Simulation summary

Within PBEsol, Fe6PtCo in P4/mmm (+1.5% biaxial strain in the (110) plane) is found to have a lattice strain Δd/d$_{0}$ of the (110) planes of -1.761 %.